Computed values

formula & symmetry & system & method & electron work function [eV] & measured \\
\hline
Al$_5$Ni$_2$ (001) & C2/c & slab thickness = 16.5 Å & HSE03 & 4.42 & - \\
AgSnBi & I4mm & (100) surface, 6.7 Å film & HISS & 4.16 & - \\
Ni$_2$Pt$_2$CoSi$_4$ & - & (11$\bar{2}$0) surface slab, approx. thickness 8 Å, Ru instead of the outermost Co & r²SCAN & 4.92 & - \\
Ni$_3$Pt$_2$ (101) & I4/mmm & slab thickness = 10.6 Å & GGA-PBEsol & 4.93 & - \\
NbScGe (001) & I4/mmm & slab thickness = 14.8 Å & r²SCAN & 2.88 & - \\
alpha-titanium (10$\bar{1}$1) & P6$_3$/mmc & slab thickness = 15.4 Å & r²SCAN & 3.94 & Ti (P63/mmc): work function 4.3 eV (typical literature value) \\
Zn$_2$Ir$_3$ (10$\bar{1}$1) & R$\bar{3}$m & slab thickness = 9.4 Å & optB88-vdW & 5.16 & - \\
C14 Cr$_2$Ti (10$\bar{1}$0) & P6$_3$/mmc & slab thickness = 12.5 Å & r²SCAN+rVV10 & 4.10 & - \\
Ni$_7$Pt$_5$ (001) & C2/m & slab thickness = 5.5 Å & r²SCAN & 5.05 & - \\
AlAgAu$_4$Mg$_2$ (11$\bar{2}$0) & R$\bar{3}$m & slab thickness = 4.5 Å & HSE & 4.26 & - \\
CrMo$_4$V$_8$ (001) & C2/m & slab thickness = 9.1 Å & HSE & 3.78 & - \\
Ti$_5$Ge (010) & Cmmm & slab thickness = 19.1 Å & LDA+SOC & 4.76 & - \\